Relaxed structures from a DFT study of a free-standing (101) film of 2 cation layers cut from tetragonal (P42/nmc) Hf0.5Zr0.5O2; indexed on a 3.6 × 3.6 × 5.2 Å cell, Hf and Zr in alternate planes, with 4 × (O replaced by 2 F) on each face per 45 Å² cell

They can include metastable forms, forms that only their symmetry keeps from distorting, and reference structures, such as a clean host or a free molecule. Many lattices were held, and may come from another functional. Learned potentials proposed many of the starting structures, and made any amorphous part.

A film (16 F, 4 Hf, 8 O and 4 Zr atoms), relaxed in r2SCAN+rVV10:
32
Lattice="7.1594 0 0 3.5797 6.2971 0 0 0 22.4" pbc="T T F"
F 5.519 1.753 6.998
F 1.193 1.967 7.376
F 7.403 4.335 7.892
F 3.341 3.079 8.088
F 4.099 6.025 8.195
F 3.382 0.538 8.297
Zr 5.119 1.687 8.82
Zr 1.784 1.691 9.131
F 5.377 3.828 9.145
Hf 3.379 4.672 9.446
O 9.01 6.061 9.472
Hf 7.25 4.97 9.683
F 6.951 1.829 9.766
O 8.81 3.592 10.009
O 5.543 6.182 10.26
O 3.724 2.179 10.367
O 6.514 4.048 11.427
O 3.722 4.72 11.412
F 7.645 6.171 11.751
Hf 3.286 2.797 12.242
Zr 5.365 5.67 12.236
F 6.079 1.294 12.305
O 1.596 1.583 12.316
Hf 7.261 2.919 12.93
O 9.013 4.003 13.138
F 4.944 3.573 13.26
Zr 8.871 6.035 13.538
F 3.89 1.396 13.661
F 3.81 5.928 13.698
F 6.812 5.104 13.791
F 6.841 2.299 14.687
F 8.789 6.052 15.402

A film (16 F, 4 Hf, 8 O and 4 Zr atoms), relaxed in r2SCAN+rVV10:
32
Lattice="7.1594 0 0 3.5797 6.2971 0 0 0 21.3" pbc="T T F"
F 6.885 1.215 7.028
F 3.324 4.615 7.022
F 8.305 3.179 7.202
F 5.815 6.03 7.292
F 8.276 5.979 7.378
O 5.495 3.32 7.686
Zr 1.504 1.387 8.31
O 3.39 2.071 8.256
Hf 7.086 4.475 8.278
Zr 5.377 1.401 8.44
Hf 3.886 4.116 8.761
F 10.572 6.196 8.923
O 7.097 2.536 9.346
F 9.015 4.108 9.431
O 5.607 4.996 9.518
F 7.87 6.182 9.73
O 1.74 1.157 10.322
F 4.647 2.552 10.323
F 6.205 0.755 10.96
O 3.752 4.708 11.152
Hf 7.539 2.346 11.407
Zr 5.558 5.73 11.445
O 7.121 4.392 11.523
Zr 8.961 5.282 11.667
O 2.053 3.2 12.107
F 3.745 0.727 12.154
Hf 4.007 2.902 12.489
F 0.977 0.801 12.685
F 5.985 2.292 12.759
F 5.052 4.55 13.179
F 9.292 5.652 13.48
F 3.593 2.533 14.278

A film (16 F, 4 Hf, 8 O and 4 Zr atoms), relaxed in r2SCAN+rVV10:
32
Lattice="7.1594 0 0 3.5797 6.2971 0 0 0 21.4" pbc="T T F"
F 1.744 1.471 7.004
F 5.41 2.008 7.517
F 6.611 4.23 7.504
F 4.102 4.322 7.535
F 3.744 0.231 8.371
F 8.918 3.801 8.406
F 6.991 0.268 8.457
Zr 1.772 1.425 8.869
Zr 5.32 1.44 9.294
Hf 3.55 4.556 9.308
Hf 7.163 4.612 9.256
O 3.401 2.395 9.582
O 7.352 2.388 9.847
F 5.377 3.556 9.779
O 5.381 5.85 9.832
O 8.951 5.653 10.003
O 7.157 4.574 11.424
F 7.157 0.385 11.627
O 5.182 1.56 11.586
O 3.572 4.358 11.574
O 1.982 1.543 11.82
Hf 7.212 2.487 12.095
Zr 5.412 5.685 12.137
Zr 8.945 5.626 12.192
Hf 3.608 2.514 12.529
F 5.553 3.624 12.956
F 8.764 3.652 13.027
F 3.628 0.18 13.053
F 7.106 1.843 13.853
F 4.872 5.864 13.914
F 9.532 5.884 13.951
F 3.616 2.507 14.396

A film (16 F, 4 Hf, 8 O and 4 Zr atoms), relaxed in r2SCAN+rVV10:
32
Lattice="7.1594 0 0 3.5797 6.2971 0 0 0 22.6" pbc="T T F"
F 5.224 1.745 7.015
F 3.405 4.185 7.509
F 7.602 1.862 8.177
F 5.955 6.201 8.482
F 8.355 5.913 8.56
Zr 5.611 1.519 8.824
O 5.659 3.601 9.194
Hf 3.592 4.076 9.388
F 10.653 6.152 9.424
O 3.692 1.994 9.513
Zr 1.741 1.44 9.743
O 8.793 3.599 9.743
Hf 7.091 4.865 9.849
F 6.948 1.815 10.733
O 5.753 6.118 10.883
F 8.51 6.051 11.103
F 3.993 4.178 11.481
O 6.804 4.107 11.737
F 1.999 2.108 11.911
Zr 5.452 5.358 12.778
O 7.308 0.339 12.871
Hf 7.205 2.477 12.865
O 5.248 1.947 13.094
F 9.054 4.035 13.208
Zr 8.938 6.139 13.24
O 3.286 0.338 13.443
Hf 3.326 2.407 13.774
F 6.602 3.98 14.14
F 4.168 4.283 14.051
F 1.343 2.051 14.414
F 9.131 6.023 15.117
F 3.703 2.175 15.585
